crystal, symmetry, functional, bulk modulus [GPa]
Cu2GeSSe2, Imm2, PET-MAD-S 1.6 (machine-learned potential), 69